According to MACE-MPA-0 (machine-learned potential), C2 Hf1 in Cmmm has a volume of 11 Å³ per atom.

At the HSE12 level, Al1 Ba1 Cu2 in R-3m shows a density of states within about 0.2 eV of the Fermi level of 0.408 states/eV per atom and a mean Fermi velocity of 7.144 10⁵ m/s.

At the HSE06 level, the (11-20) face of Au1 Co1 In2 Sb2 in R-3m (4.4 Å thick film) (remark: doubtful: it includes the strain energy of another functional's geometry) shows a surface energy of 0.7 J/m².

At the r2SCAN+D3(BJ)-ATM level, Ti substituting for V (site 4 of 4) in Ba8V7O22 in R-3m (1 in 7) (remark: doubtful: the average over energy may be far from the value at the Fermi level itself, and can even change the other way) shows a density of states within about 0.4 eV of the Fermi level of 0.145 states/eV per atom.